DFT results

r2SCAN+rVV10 run on PH3 adsorbed on bare α-MoO3(010), coverage 0.77 per nm², intact finished: shortest bond from adsorbate P to surface O = 1.52 Å, largest change in P-H bond length on adsorption = -0.019 Å